Calculated properties

Te in a 4 µm thick Si layer doped to 6 × 10¹⁴ cm⁻³ by VASP (PBE, one k-point) => first level above the VBM 0.506 eV, depth of the last level below the bottom of the conduction band 0.382 eV, log₁₀ of the current density under dark conditions -16.5 A/cm²